Computed values

MgSe6Sn5 [P4mm]
functional: SCAN
remark: doubtful: it includes the strain energy of another functional's geometry
formation energy: -0.36 eV/atom

W2SSe2Te [Cm]
functional: MACE-MPA-0+D3(BJ) (machine-learned potential)
formation energy: -0.53 eV/atom

ordered GaP0.875As0.125 [Cm]
functional: MACE-MPA-0+D3(BJ) (machine-learned potential)
formation energy: -0.40 eV/atom

B2NP [P3m1]
functional: r2SCAN
remark: doubtful: it includes the strain energy of another functional's geometry
formation energy: -0.28 eV/atom

BaNb2O6Pb [P4/mmm]
functional: SevenNet-0 (machine-learned potential)
formation energy: -2.39 eV/atom

ordered Ga0.75Al0.25P0.5As0.5 [I2_12_12_1]
functional: PBE
formation energy: -0.42 eV/atom

W3HfSe6Te2 [P-6m2]
functional: rev-vdW-DF2
formation energy: -0.54 eV/atom

La6ZnGeC2 [P4/mmm]
functional: PBEsol
formation energy: -0.20 eV/atom

As2CoP2 [P2_1/c]
functional: PBE
formation energy: -0.15 eV/atom

C2HfTa [Pm]
functional: r2SCAN
formation energy: -0.99 eV/atom

HfS2 (hafnium disulphide) [Fm-3m]
functional: PBE
formation energy: -1.32 eV/atom

InAl3O6 [R32], R3 order with 38% unlike pairs
functional: LDA
remark: doubtful: it includes the strain energy of another functional's geometry
formation energy: -3.11 eV/atom